DFT results

When diffusion of the pair of substitutional Al and a vacancy on Ta sites along the (10-13) twin boundary in WC-type TaN is calculated with RPBE (remark: not checked against measurements; not relaxed in its magnetic state), the lowest-direction migration energy relative to bulk is -0.86 eV and the migration barrier in the easiest direction minus the bulk's, plus the segregation energy is -3.32 eV.